First-principles data

ordered Cd<sub>0.8</sub>Hg<sub>0.2</sub>S<sub>0.8</sub>Te<sub>0.2</sub> in Cm; mBEEF; average electron effective mass 0.12 m_e